DFT results

r2SCAN+rVV10 gives CsAgHg2I6 (space group P1) (no spin) a ΔE_f of -0.62 eV atom⁻¹.

r2SCAN gives Ni1 O5 Rb3 Te1 (space group P1̄) a ΔE_f of -1.45 eV atom⁻¹.

r2SCAN gives Rh2 Tl3 (space group I4/mcm) a ΔE_f of 0.05 eV atom⁻¹.

r2SCAN predicts that Co1 Ni1 Pt2 (space group P4/mmm) has a ΔE_f of -0.14 eV atom⁻¹.

r2SCAN+rVV10 predicts that titanium trichloride (space group P6̄2c) has a ΔE_f of -1.95 eV atom⁻¹. Experiment gives TiCl3 (phase not stated) a formation enthalpy of -165 kcal/mol, or -1.79 eV/atom (298 K).

r2SCAN+U gives Fe1 Na1 O6 Sn2 (space group Pm) a ΔE_f of -1.86 eV atom⁻¹.

r2SCAN+U predicts that Cr1 Mo1 O4 (space group I4₁md) has a ΔE_f of -2.16 eV atom⁻¹.

r2SCAN gives Na2Ta3W6H11 (space group Imm2) a ΔE_f of -0.10 eV atom⁻¹.